Simulation summary

Q: What does r2SCAN+SOC give for mobile electrons in hexagonal GeSb2Te4 (R-3m) (remark: The undoped crystal's own electrons and holes change the coefficient by 10 μV/K or more up to 10¹⁸ per cm³ at 300 K, up to 10¹⁹ at 600 K and up to 10²⁰ at 900 K, and the second set's often at heavier doping and lower temperature too. Those values, of which some even have their sign reversed, hang on the gap, and on giving electrons and holes the same relaxation time. r2SCAN usually makes a gap too narrow. HSE06 gives these bands a gap of 0.21 eV)?
A: The highest power factor over relaxation time (with a coefficient of at least 100 microvolt per K, 300 K) is 4.3 ×10¹⁰ W/(m K² s).

Q: What does HSE06+SOC give for holes in Sr3Al2P4 (C2/c)?
A: The highest power factor over relaxation time (300 K) is 4.1 ×10¹⁰ W/(m K² s), the highest power factor over relaxation time (600 K) is 10 ×10¹⁰ W/(m K² s) and the highest power factor over relaxation time (900 K) is 16 ×10¹⁰ W/(m K² s).

Q: What does r2SCAN+SOC give for mobile electrons in monoclinic BiSiF7 (P21) (remark: The electrons are so heavy that they may hop rather than move in bands, which the calculation assumes)?
A: The highest power factor over relaxation time (300 K) is 7.3 ×10¹⁰ W/(m K² s), the highest power factor over relaxation time (600 K) is 11 ×10¹⁰ W/(m K² s) and the highest power factor over relaxation time (900 K) is 12 ×10¹⁰ W/(m K² s).

Task: estimate the HSE06+SOC result for mobile electrons in monoclinic Pb2O3 (P21/c).
Answer: highest power factor over relaxation time (300 K) 11 ×10¹⁰ W/(m K² s), highest power factor over relaxation time (600 K) 23 ×10¹⁰ W/(m K² s) and highest power factor over relaxation time (900 K) 32 ×10¹⁰ W/(m K² s)